DFT results

Within scalar-relativistic PBE0, the Ba + Hf system (two neutral atoms in free space) (lowest electronic state found, relative to the separate atoms) (remark: not checked against measurements; lacks spin-orbit coupling, which matters here) is found to have an energy relative to the separated atoms at R = 1.1 Å of 201.1 eV, an energy relative to the separated atoms at R = 1.2 Å of 133.9 eV, an energy relative to the separated atoms at R = 1.3 Å of 90.32 eV, an energy relative to the separated atoms at R = 1.4 Å of 60.73 eV, an energy relative to the separated atoms at R = 1.5 Å of 40.84 eV and an energy relative to the separated atoms at R = 1.6 Å of 27.48 eV. the Ge + Sr system (two neutral atoms in free space) (lowest electronic state found, relative to the separate atoms) was studied in scalar-relativistic r2SCAN (remark: not checked against measurements), where its energy relative to the separated atoms at R = 1.3 Å equals 44.21 eV, its energy relative to the separated atoms at R = 1.4 Å equals 29.67 eV, its energy relative to the separated atoms at R = 1.5 Å equals 19.93 eV, its energy relative to the separated atoms at R = 1.6 Å equals 13.39 eV, its energy relative to the separated atoms at R = 1.8 Å equals 5.936 eV and its energy relative to the separated atoms at R = 2 Å equals 2.482 eV. the Sc + Re system (two neutral atoms in free space) (lowest electronic state found, relative to the separate atoms) was studied in scalar-relativistic PBE0 (remark: not checked against measurements; lacks spin-orbit coupling, which matters here), where its energy relative to the separated atoms at R = 1 Å equals 130.7 eV, its energy relative to the separated atoms at R = 1.1 Å equals 78.93 eV, its energy relative to the separated atoms at R = 1.2 Å equals 47.23 eV, its energy relative to the separated atoms at R = 1.3 Å equals 27.45 eV, its energy relative to the separated atoms at R = 1.4 Å equals 15.22 eV and its energy relative to the separated atoms at R = 1.5 Å equals 7.952 eV. the C + Cu system (two neutral atoms in free space) (lowest electronic state found, relative to the separate atoms) was studied in scalar-relativistic ωB97M-V (remark: not checked against measurements), where its energy relative to the separated atoms at R = 0.9 Å equals 34.15 eV, its energy relative to the separated atoms at R = 1 Å equals 19.94 eV, its energy relative to the separated atoms at R = 1.1 Å equals 11.14 eV, its energy relative to the separated atoms at R = 1.2 Å equals 5.594 eV, its energy relative to the separated atoms at R = 1.3 Å equals 2.133 eV and its energy relative to the separated atoms at R = 1.4 Å equals 0.023 eV.